Simulation summary

r2SCAN run on Sc₂Y₂BaLi₂Te₆ (R3̄m) finished: volume = 28.3 Å³/atom
r2SCAN run on Cu₃AsS₃ (P2₁3) finished: E_f = -0.22 eV per atom; vs experiment: Cu3AsS3 (phase not stated): formation enthalpy = -163.9 kJ/mol (298 K, EMF)